{"formula": "amorphous In-Ga-Zn oxide (In:Ga:Zn = 1:1:2)", "case": "Zn atom (bonded to 5 O at 1.97 to 2.31 Å), defect-free, quenched sample 8", "xc": "DFT (r2SCAN)", "remark": "such values missed their lab check; a learned potential made the glass", "zinc-67 quadrupolar coupling C_Q [MHz]": -19.1, "EFG asymmetry parameter η": 0.87}
{"formula": "amorphous Ga-Zn oxide (Ga:Zn = 1:1)", "case": "Zn atom (bonded to 4 O; 2.99 Å from the defect) at an O vacancy (charge 0; the missing O was bonded to 2 Ga and 1 Zn; nearest metals Zn at 1.5 Å, Ga at 1.6 Å, Ga at 2.5 Å, Zn at 3.0 Å and Ga at 3.3 Å)", "xc": "DFT (r2SCAN)", "remark": "such values missed their lab check; a learned potential made the glass", "zinc-67 quadrupolar coupling C_Q [MHz]": 39.0, "EFG asymmetry parameter η": 0.55}
{"formula": "a-GaZnO (Ga:Zn = 1:5)", "case": "Zn atom (neighbours O at 1.75 and 1.76 Å; nearest metal Zn at 2.78 Å; 2.42 Å from the defect) at an O vacancy (charge +2; the missing O was bonded to 4 Zn; nearest metals Zn at 2.3 Å, Zn at 2.4 Å, Zn at 2.6 Å, Zn at 3.3 Å and Zn at 3.4 Å)", "xc": "DFT (r2SCAN)", "remark": "such values missed their lab check; a learned potential made the glass", "zinc-67 quadrupolar coupling C_Q [MHz]": -63.3, "EFG asymmetry parameter η": 0.10}
{"formula": "a-GaZnO (Ga:Zn = 5:1)", "case": "Zn atom (bonded to 4 O; to 5 O without the defect; 2.23 Å from the defect) at an O vacancy holding one H (charge -1; as H on metal; the missing O was bonded to 2 Ga and 2 Zn; nearest metals Zn at 1.6 Å, Ga at 1.8 Å, Ga at 2.1 Å, Zn at 2.2 Å and Ga at 3.2 Å)", "xc": "LAK on r²SCAN geometries", "remark": "such values missed their lab check; a learned potential made the glass; metals trap two of the electrons", "zinc-67 quadrupolar coupling C_Q [MHz]": -20.3}